Computed values

B on Ga's site in ZnInGaO4 (R3m) (ordered model, charge +2, B relaxed off the site, no free-carrier scattering, 1e20 defects/cm³) was studied in PBEsol (partly with r²SCAN force constants) + T-matrix and Boltzmann transport (remark: the same calculation in r2SCAN missed its lab check on dopants that give free carriers; the defect's scattering is probably a little low; the real, disordered material conducts heat much less well), where its mode-averaged phonon-defect scattering rate at 0.5 THz with only the interatomic force constants (IFCs) perturbed equals 0.086 ns⁻¹.